amorphous InGaZnO<sub>4</sub> generated with a cooling rate of 3 K/ps, In atom (bonded to 6 O; 3.74 Å from the defect) at interstitial H (charge -1; as a hydroxyl; nearest metals Ga at 2.5 Å, Zn at 2.5 Å, In at 2.6 Å, In at 2.6 Å and Zn at 3.3 Å) by r2SCAN meta-GGA (remark: such values missed their lab check, which had only other elements; a learned potential made the glass; it may ionize in a larger cell; metals trap two of the electrons, and in HSE06 such forms are almost never as stable as charge +1) => ¹¹⁵In C_Q 283 MHz, quadrupole asymmetry parameter η 0.32